{"compound": "Si(111) with a full layer of F, one on each top Si atom", "system": "etch step (*Si)3SiF + HF(g) → (*Si)2SiF2 + *SiH (HF breaking the Si-Si back bond), 1.15 nm^2 surface supercell", "method": "transition-state theory on RPBE//r2SCAN+rVV10", "remark": "r2SCAN+rVV10 missed its lab check on barriers", "log10 r (r in s⁻¹ per free site) from the gas phase at 1 Torr, 25 °C": -28.4, "log10 r (r in s⁻¹ per free site) from the gas phase at 1 Torr, 250 °C": -15.0, "log10 r (r in s⁻¹ per free site) from the gas phase at 1 Torr, 600 °C": -7.7}